## HfSb (space group P213)
hybrid DFT (HSE06) results
Hill-averaged Poisson ratio: 0.274
polycrystalline longitudinal elastic wave velocity v$_{l}$: 4.255 km/s
transverse acoustic velocity v$_{T}$ in polycrystalline form: 2.372 km/s
Debye temperature from elastic wave velocities: 280.8 K

## CoAsTe (space group P2$_{1}$3, cubic)
DFT-PBEsol results
Hill-averaged Poisson ratio: 0.214
polycrystalline longitudinal elastic wave velocity v$_{l}$: 5.453 km/s
transverse acoustic velocity v$_{T}$ in polycrystalline form: 3.288 km/s
Debye temperature from elastic wave velocities: 418.6 K

## Ca$_{2}$NiO$_{4}$ (space group Fd$\bar{3}$m, cubic)
DFT (r2SCAN) results
Hill-averaged Poisson ratio: 0.317
polycrystalline longitudinal elastic wave velocity v$_{l}$: 7.246 km/s
transverse acoustic velocity v$_{T}$ in polycrystalline form: 3.748 km/s
Debye temperature from elastic wave velocities: 527.0 K

## K₂MnH₆ (space group No. 225)
DFT-PBEsol results
Hill-averaged Poisson ratio: 0.266
polycrystalline longitudinal elastic wave velocity v$_{l}$: 4.017 km/s
transverse acoustic velocity v$_{T}$ in polycrystalline form: 2.267 km/s
Debye temperature from elastic wave velocities: 307.2 K

## ZrPtNi4 (space group F-43m)
hybrid DFT (HSE06) results
Hill-averaged Poisson ratio: 0.304
polycrystalline longitudinal elastic wave velocity v$_{l}$: 5.499 km/s
transverse acoustic velocity v$_{T}$ in polycrystalline form: 2.918 km/s
Debye temperature from elastic wave velocities: 416.9 K

## Sr2UNiO6 (space group Fm-3m)
DFT-PBEsol results
Hill-averaged Poisson ratio: 0.337
polycrystalline longitudinal elastic wave velocity v$_{l}$: 5.386 km/s
transverse acoustic velocity v$_{T}$ in polycrystalline form: 2.672 km/s
Debye temperature from elastic wave velocities: 376.7 K

## SrPd4In (space group F-43m)
HSEsol results
Hill-averaged Poisson ratio: 0.395

## CoPd$_{2}$ (space group Immm, orthorhombic)
BEEF-vdW results
Hill-averaged Poisson ratio: 0.318
polycrystalline longitudinal elastic wave velocity v$_{l}$: 4.824 km/s
transverse acoustic velocity v$_{T}$ in polycrystalline form: 2.493 km/s
Debye temperature from elastic wave velocities: 341.8 K

## Ag$_{6}$NiRh$_{2}$Au$_{3}$ (space group Cmmm, orthorhombic)
DFT (r2SCAN) results
Hill-averaged Poisson ratio: 0.388
polycrystalline longitudinal elastic wave velocity v$_{l}$: 3.730 km/s
transverse acoustic velocity v$_{T}$ in polycrystalline form: 1.597 km/s
Debye temperature from elastic wave velocities: 212.1 K

## SrTiF6 (space group Fm-3m)
DFT-PBEsol results
Hill-averaged Poisson ratio: 0.332

## SrCa$_{3}$Pt (space group Pm$\bar{3}$m, cubic)
hybrid DFT (HSE06) results
Hill-averaged Poisson ratio: 0.252

## Sr$_{8}$N$_{4}$O (space group F$\bar{4}$3m, cubic)
vdW-DF-cx results
Hill-averaged Poisson ratio: 0.338
polycrystalline longitudinal elastic wave velocity v$_{l}$: 4.155 km/s
transverse acoustic velocity v$_{T}$ in polycrystalline form: 2.055 km/s
Debye temperature from elastic wave velocities: 236.2 K

## Ba$_{2}$DySbS$_{6}$ (space group Fm$\bar{3}$m, cubic)
MACE-MPA-0 (machine-learned potential) results
Hill-averaged Poisson ratio: 0.301
polycrystalline longitudinal elastic wave velocity v$_{l}$: 4.739 km/s
transverse acoustic velocity v$_{T}$ in polycrystalline form: 2.528 km/s
Debye temperature from elastic wave velocities: 280.9 K

## Ba$_{3}$CaO$_{4}$ (space group Pm$\bar{3}$m, cubic)
DFT (r2SCAN) results
Hill-averaged Poisson ratio: 0.281
polycrystalline longitudinal elastic wave velocity v$_{l}$: 5.053 km/s
transverse acoustic velocity v$_{T}$ in polycrystalline form: 2.789 km/s
Debye temperature from elastic wave velocities: 342.3 K

## Pd$_{6}$AlIn (space group Fm$\bar{3}$m, cubic)
DFT-PBEsol results
Hill-averaged Poisson ratio: 0.366
polycrystalline longitudinal elastic wave velocity v$_{l}$: 4.838 km/s
transverse acoustic velocity v$_{T}$ in polycrystalline form: 2.226 km/s
Debye temperature from elastic wave velocities: 302.9 K

## NaAg$_{3}$ZrSe$_{4}$ (space group P$\bar{4}$3m, cubic)
GAM results
Hill-averaged Poisson ratio: 0.322
polycrystalline longitudinal elastic wave velocity v$_{l}$: 2.688 km/s
transverse acoustic velocity v$_{T}$ in polycrystalline form: 1.377 km/s
Debye temperature from elastic wave velocities: 146.5 K

## ScWCr$_{4}$ (space group F$\bar{4}$3m, cubic)
DFT-PBEsol results
Hill-averaged Poisson ratio: 0.330

## SbH$_{4}$I (space group P4/nmm, tetragonal)
HSE06+D3 results
Hill-averaged Poisson ratio: 0.288

## Be$_{3}$Mn$_{4}$Si$_{3}$O$_{12}$Se (space group P$\bar{4}$3n, cubic)
DFT (r2SCAN) results
remark: not the ground state
Hill-averaged Poisson ratio: 0.335
polycrystalline longitudinal elastic wave velocity v$_{l}$: 7.330 km/s
transverse acoustic velocity v$_{T}$ in polycrystalline form: 3.651 km/s
Debye temperature from elastic wave velocities: 524.5 K

## La$_{4}$Sn$_{3}$ (space group I$\bar{4}$3d, cubic)
hybrid DFT (HSE06) results
Hill-averaged Poisson ratio: 0.246

## HfV (space group Pm$\bar{3}$m, cubic)
DFT-PBEsol results
Hill-averaged Poisson ratio: 0.386
polycrystalline longitudinal elastic wave velocity v$_{l}$: 3.595 km/s
transverse acoustic velocity v$_{T}$ in polycrystalline form: 1.552 km/s
Debye temperature from elastic wave velocities: 201.5 K

## Mo$_{3}$Rh (space group Pm$\bar{3}$n, cubic)
DFT (r2SCAN) results
Hill-averaged Poisson ratio: 0.333
polycrystalline longitudinal elastic wave velocity v$_{l}$: 6.285 km/s
transverse acoustic velocity v$_{T}$ in polycrystalline form: 3.143 km/s
Debye temperature from elastic wave velocities: 423.3 K

## TiRuRhAl (space group F$\bar{4}$3m, cubic)
DFT-PBEsol results
Hill-averaged Poisson ratio: 0.263
polycrystalline longitudinal elastic wave velocity v$_{l}$: 6.855 km/s
transverse acoustic velocity v$_{T}$ in polycrystalline form: 3.885 km/s
Debye temperature from elastic wave velocities: 538.1 K

## PdTl2Cl6 (space group Fm-3m)
DFT-PBEsol results
Hill-averaged Poisson ratio: 0.308
polycrystalline longitudinal elastic wave velocity v$_{l}$: 2.508 km/s
transverse acoustic velocity v$_{T}$ in polycrystalline form: 1.322 km/s
Debye temperature from elastic wave velocities: 150.9 K

## rock salt ScS
DFT (r2SCAN) results
Hill-averaged Poisson ratio: 0.269
polycrystalline longitudinal elastic wave velocity v$_{l}$: 7.148 km/s
transverse acoustic velocity v$_{T}$ in polycrystalline form: 4.018 km/s
Debye temperature from elastic wave velocities: 510.1 K

## SrPd$_{4}$Ag (space group F$\bar{4}$3m, cubic)
DFT-PBEsol results
Hill-averaged Poisson ratio: 0.347

## Sr2Mn4SiGe3 (space group Amm2)
DFT (r2SCAN) results
Hill-averaged Poisson ratio: 0.188
polycrystalline longitudinal elastic wave velocity v$_{l}$: 4.925 km/s
transverse acoustic velocity v$_{T}$ in polycrystalline form: 3.053 km/s
Debye temperature from elastic wave velocities: 365.8 K

## A15 V3Pd (space group Pm-3n)
DFT (r2SCAN) results
Hill-averaged Poisson ratio: 0.313
polycrystalline longitudinal elastic wave velocity v$_{l}$: 6.493 km/s
transverse acoustic velocity v$_{T}$ in polycrystalline form: 3.385 km/s
Debye temperature from elastic wave velocities: 471.7 K

## β-cristobalite SiO2 (space group I-42d)
hybrid DFT (HSE06) results
remark: doubtful: two programs disagree under PBEsol
Hill-averaged Poisson ratio: 0.058
measured: SiO2 (amorphous): Poisson's ratio 0.17

## Zr$_{3}$InC (space group Pm$\bar{3}$m, cubic)
DFT-PBEsol results
Hill-averaged Poisson ratio: 0.260

## Cu$_{3}$NiSe$_{4}$ (space group P$\bar{4}$3m, cubic)
DFT (r2SCAN) results
remark: doubtful
Hill-averaged Poisson ratio: 0.303

## B2 ScAl
DFT (r2SCAN) results
Hill-averaged Poisson ratio: 0.256